DFT results

[r2SCAN+rVV10] ordered MoTe₁.₅Se₀.₅ [Pm, #6]: formation energy per atom = -0.39 eV per atom
[r2SCAN+rVV10 with HSE06 band edges] Cs₂Ni₃S₄ [P6₃/mmc, #194], N replacing S (N_S), site 4e at 0 0 0.15: trap level E_t − E_v (0/+1) = 0.47 eV, trap depth E_c − E_t (0/+1) = 1.91 eV, trap level E_t − E_v (-1/0) = 1.43 eV, trap depth E_c − E_t (-1/0) = 0.95 eV